r²SCAN run on Zr5Sn4 [P63/mcm] finished: elongation of the equilibrium crystal shape = 1, flatness of the equilibrium crystal habit = 1.09, fractional area of the dominant set of symmetry-equivalent faces on the Wulff polyhedron = 51 %, weighted surface energy γ̄ (Wulff shape) = 1.42 J m-2, formation energy at a particle size of 5 nm = -0.399 eV/atom, sphericity of the Wulff shape = 0.95
r²SCAN run on Sn3VMo3SbO16 [#35] (remark: with most of the surface rearranged) finished: elongation of the equilibrium crystal shape = 1.01, flatness of the equilibrium crystal habit = 1.16, fractional area of the dominant set of symmetry-equivalent faces on the Wulff polyhedron = 48 %, weighted surface energy γ̄ (Wulff shape) = 0.99 J m-2, formation energy at a particle size of 5 nm = -1.867 eV/atom, sphericity of the Wulff shape = 0.93